PW91 predicts that ordered Zr0.5Ti0.5Si2 in Amm2 (+2.4% equibiaxial strain in (001)) has an electronic density of states near the Fermi level (within about 0.2 eV) of 0.267 states/eV per atom. DFT (r2SCAN) predicts that Na6ZnGe2 in C2/m has a calculated bandgap energy of 0.00 eV. DFT (PBE) gives LaHf3Bi5 in P-62m (P = 4.5 GPa) a unit-cell parameter a of 9.473 Å, a length of lattice vector c of 4.245 Å, a density of 8.654 g/cm^3, a mean distance to the closest neighbouring atom of 2.817 Å, a shortest Hf–neighbor distance in the first coordination shell of 2.765 Å and a largest Hf–ligand distance in the first coordination shell of 2.806 Å. DFT (PBEsol) predicts that Fe14CoNi in Cmmm (+2% biaxial strain in the (001) plane, other dimensions held) has an electronic density of states near the Fermi level (within about 0.4 eV) of 0.891 states/eV per atom, a spin polarization P close to the Fermi level of -3.73 %, a maximum local spin moment of 2.497 Bohr magnetons and a direction-averaged in-plane stress σ_ip (positive for tension) of 8.090 GPa. DFT (PBE) predicts that a free-standing 2D crystal of ordered Al0.625Ga0.375Te0.5Se0.5 (remark: doubtful) has an E_vac − E_VBM of 5.02 eV. DFT (PBEsol) predicts that Ti2HfCN2 in Imm2 ([100] axis strained uniaxially by +0.5%) has an atomic volume of 10.3 A^3/atom. DFT (PBE) gives a free-standing 2D crystal of ordered Hf0.5Zr0.5TeSe a unit-cell parameter a of 3.870 Å, a lattice constant b of 6.672 Å, a mean distance to the closest neighbouring atom of 2.750 Å, a thickness excluding van der Waals radii of 3.392 Å, a shortest Te–neighbor distance in the first coordination shell of 2.912 Å and a largest Te–ligand distance in the first coordination shell of 2.932 Å. DFT (PBE) predicts that TiWGe2Si2 in C2 (remark: doubtful: it includes the strain energy of another functional's geometry) has a heat of formation of -0.21 eV per atom.